Calculated properties

At the r2SCAN level, carbon on the arsenic site neighboring silicon on the boron site in cubic BAs (space group F$\bar{4}$3m) (q = 0) (remark: such values missed their lab check, which had only other elements; one k-point can split like atoms by about 0.3 eV) shows an initial-state B 1s core-level binding-energy shift relative to the perfect crystal, averaged over 3 atoms 2.2 Å from the defect center of 0.31 eV and an initial-state B 1s core-level binding-energy shift relative to the perfect crystal, averaged over 3 atoms 4.5 Å from the defect center of 0.19 eV.